Computed values

Al(N(CH3)2)3 adsorbed on Al-terminated RuAl(100) precovered with 1.9 dmbd per nm² (1.61 nm² cell, dmbd: 2,3-dimethylbutadiene) was studied in rev-vdW-DF2, where its intramolecular Al–N bond length of the adsorbed species equals 1.79 Å and its intramolecular C–N bond length of the adsorbed species equals 1.45 Å.